Calculated properties

We ran r2SCAN on cobalt on an aluminum site at an antiphase domain boundary lying on (110) in nickel monoaluminide [Pm-3m] (R = 1/2[1-11], after in-plane sliding away from the ideal structure) and found that its μ(Co) at the nearest site to the fault plane is 1.81 μB and its magnetic moment of the cobalt atom at a site remote from the fault plane is 1.94 μB.